MnCu2P2 (P-3m1) | r²SCAN | computed band gap 0.00 eV